DFT results

melt-quenched amorphous silicon boron zinc oxide (B/(Si+B+Zn) = 0.32, Zn/(Si+B+Zn) = 0.07); r2SCAN+rVV10 (remark: a learned potential made the glass); dielectric constant (electronic part): 2.19; ε_s: 4.14
melt-quenched amorphous LaAlON (24.8 at.% La, 15.8 at.% Al, 56.4 at.% O and 3 at.% N); r2SCAN+rVV10 (remark: a learned potential made the glass); dielectric constant (electronic part): 3.88; ε_s: 19.8
melt-quenched amorphous niobium zirconium oxide (Zr/(Nb+Zr) = 0.39); r2SCAN+rVV10 (remark: a learned potential made the glass); dielectric constant (electronic part): 4.69; ε_s: 24.3
melt-quenched amorphous zirconium strontium aluminum oxide (Sr/(Zr+Sr+Al) = 0.18, Al/(Zr+Sr+Al) = 0.16); r2SCAN+rVV10 (remark: a learned potential made the glass); dielectric constant (electronic part): 4.06; ε_s: 18.6
melt-quenched amorphous hafnium zirconium scandium oxide (Zr/(Hf+Zr+Sc) = 0.37, Sc/(Hf+Zr+Sc) = 0.18); r2SCAN+rVV10 (remark: a learned potential made the glass); dielectric constant (electronic part): 4.61; ε_s: 22.7
melt-quenched amorphous SiBON (38.4 at.% Si, 3.8 at.% B, 8.7 at.% O and 49.2 at.% N); r2SCAN+rVV10 (remark: a learned potential made the glass); dielectric constant (electronic part): 3.82; ε_s: 7.72
melt-quenched amorphous aluminum titanium hafnium oxide (Ti/(Al+Ti+Hf) = 0.14, Hf/(Al+Ti+Hf) = 0.09); r2SCAN+rVV10 (remark: a learned potential made the glass); dielectric constant (electronic part): 3.41; ε_s: 12.5
melt-quenched amorphous lanthanum scandium titanium zirconium oxide (Sc/(La+Sc+Ti+Zr) = 0.26, Ti/(La+Sc+Ti+Zr) = 0.23, Zr/(La+Sc+Ti+Zr) = 0.16); r2SCAN+rVV10 (remark: a learned potential made the glass); dielectric constant (electronic part): 4.48; ε_s: 23.0
melt-quenched amorphous silicon magnesium oxide (Mg/(Si+Mg) = 0.14); r2SCAN+rVV10 (remark: a learned potential made the glass); dielectric constant (electronic part): 2.22; ε_s: 4.55
melt-quenched amorphous SiSrON (27.3 at.% Si, 11.7 at.% Sr, 50 at.% O and 11 at.% N); r2SCAN+rVV10 (remark: a learned potential made the glass); dielectric constant (electronic part): 2.78; ε_s: 8.53
amorphous Zr63Si29Y8 oxide; r2SCAN+rVV10 (remark: a learned potential made the glass); dielectric constant (electronic part): 3.87; ε_s: 15.6
melt-quenched amorphous titanium lead oxide (Pb/(Ti+Pb) = 0.17); r2SCAN+rVV10 (remark: a learned potential made the glass); dielectric constant (electronic part): 5.42; ε_s: 31.0
melt-quenched amorphous SiCaON (27.5 at.% Si, 16.1 at.% Ca, 27.1 at.% O and 29.3 at.% N); r2SCAN+rVV10 (remark: a learned potential made the glass); dielectric constant (electronic part): 3.40; ε_s: 10.3
melt-quenched amorphous zirconium germanium hafnium oxide (Zr0.44Ge0.37Hf0.19O2); r2SCAN+rVV10 (remark: a learned potential made the glass); dielectric constant (electronic part): 3.97; ε_s: 15.8
melt-quenched amorphous Ge–As–Sb–Te (30 at.% Ge, 12 at.% As, 13 at.% Sb and 45 at.% Te); r2SCAN+rVV10 (remark: a learned potential made the glass); dielectric constant (electronic part): 19.7; ε_s: 35.1
melt-quenched amorphous SiSrON (34.4 at.% Si, 6.1 at.% Sr, 28.6 at.% O and 30.9 at.% N); r2SCAN+rVV10 (remark: a learned potential made the glass); dielectric constant (electronic part): 3.18; ε_s: 8.17
amorphous Ta32Zr31Hf25Si12 oxide; r2SCAN+rVV10 (remark: a learned potential made the glass); dielectric constant (electronic part): 4.01; ε_s: 17.1
amorphous Hf78Ta22 oxide; r2SCAN+rVV10 (remark: a learned potential made the glass); dielectric constant (electronic part): 4.39; ε_s: 20.5
melt-quenched amorphous zinc silicon indium gallium oxide (Si/(Zn+Si+In+Ga) = 0.24, In/(Zn+Si+In+Ga) = 0.12, Ga/(Zn+Si+In+Ga) = 0.08); r2SCAN+rVV10 (remark: a learned potential made the glass); dielectric constant (electronic part): 3.42; ε_s: 11.2
melt-quenched amorphous lanthanum hafnium oxide (Hf/(La+Hf) = 0.08); r2SCAN+rVV10 (remark: a learned potential made the glass); dielectric constant (electronic part): 4.34; ε_s: 27.5
melt-quenched amorphous titanium zirconium tantalum oxide (Zr/(Ti+Zr+Ta) = 0.35, Ta/(Ti+Zr+Ta) = 0.15); r2SCAN+rVV10 (remark: a learned potential made the glass); dielectric constant (electronic part): 5.16; ε_s: 27.1
melt-quenched amorphous SiAlBON (27.3 at.% Si, 7.6 at.% Al, 7.1 at.% B, 20.9 at.% O and 37.1 at.% N); r2SCAN+rVV10 (remark: a learned potential made the glass); dielectric constant (electronic part): 3.51; ε_s: 7.42
amorphous Si50K30Zn20 oxide; r2SCAN+rVV10 (remark: a learned potential made the glass; the cells have voids); dielectric constant (electronic part): 2.39; ε_s: 6.61
melt-quenched amorphous Si–As–Se (45 at.% Si, 6 at.% As and 49 at.% Se); r2SCAN+rVV10 (remark: a learned potential made the glass); dielectric constant (electronic part): 6.47; ε_s: 8.28
amorphous Si29As27Ge9Se35; r2SCAN+rVV10 (remark: a learned potential made the glass); dielectric constant (electronic part): 8.00; ε_s: 12.0
amorphous In36Zn36Ge28 oxide; r2SCAN+rVV10 (remark: a learned potential made the glass); dielectric constant (electronic part): 3.93; ε_s: 13.2
amorphous Ge20Sb15Te37Se28; r2SCAN+rVV10 (remark: a learned potential made the glass); dielectric constant (electronic part): 12.5; ε_s: 28.1
melt-quenched amorphous tin silicon tungsten oxide (Si/(Sn+Si+W) = 0.29, W/(Sn+Si+W) = 0.14); r2SCAN+rVV10 (remark: a learned potential made the glass); dielectric constant (electronic part): 3.40; ε_s: 9.71
melt-quenched amorphous zirconium tantalum hafnium oxide (Ta/(Zr+Ta+Hf) = 0.24, Hf/(Zr+Ta+Hf) = 0.14); r2SCAN+rVV10 (remark: a learned potential made the glass); dielectric constant (electronic part): 4.65; ε_s: 22.8
melt-quenched amorphous boron silicon calcium oxide (Si/(B+Si+Ca) = 0.35, Ca/(B+Si+Ca) = 0.13); r2SCAN+rVV10 (remark: a learned potential made the glass; the cells have voids); dielectric constant (electronic part): 2.24; ε_s: 4.81
amorphous Hf55Zr26Ti19 oxide; r2SCAN+rVV10 (remark: a learned potential made the glass); dielectric constant (electronic part): 4.69; ε_s: 22.2
melt-quenched amorphous ZrTiO (atomic ratio Zr:Ti:O = 16.7:16.7:66.7); r2SCAN+rVV10 (remark: a learned potential made the glass); dielectric constant (electronic part): 5.14; ε_s: 26.2